* a-InGaZnO4 (cooling rate 270 K/ps), In atom (bonded to 5 O; 3.18 Å from the defect) at an O vacancy holding two H (charge 0; as two H on metals; the missing O was bonded to 2 In and 1 Ga; nearest metals Ga at 1.8 Å, In at 2.3 Å, Zn at 2.8 Å, In at 2.9 Å and Zn at 3.5 Å): r2SCAN (remark: not checked against measurements; a learned potential made the glass; includes a lasting rearrangement of the glass; with the core hole its sign may differ) In 1s BE shift (initial state only) vs. mean In BE of the defect-free film -0.18 eV, defect-induced initial-state shift in the In 1s binding energy of the same atom -0.08 eV